First-principles data

monolayer PtSe2 on a polar monolayer of CuBiP2Se6, √3×√3 on 1×1 cells, rotated by 30°, the polar layer strained to fit, the polar layer's dipole towards PtSe2, which lies on its side with the Cu by optB86b-vdW (remark: not checked against measurements) → conduction band edge Ec of PtSe2 with respect to the vacuum level beneath the polar layer -4.627 eV